a-InGaZnO4 (cooling rate 270 K/ps), Ga atom (bonded to 4 O; 2.54 Å from the defect) at interstitial H (charge -1; as H on metal; nearest metals Zn at 1.7 Å, In at 1.8 Å, Ga at 2.5 Å, Zn at 3.3 Å and Zn at 3.3 Å); r²SCAN (remark: such values missed their lab check; a learned potential made the glass; usually not the lowest form at this charge); ⁷¹Ga QCC (C_Q): -16.5 MHz; quadrupolar asymmetry parameter ηQ: 0.57